Simulation summary

- Mg6Zn2Te7Se in Imm2, under biaxial strain of -0.75% in the (001) plane: PBEsol a-axis length 8.339 Å, unit cell dimension b 11.26 Å, unit-cell edge length c 8.473 Å, density 5.213 g/cm^3, mean NN distance 2.667 Å, minimum first-shell distance around Mg 2.589 Å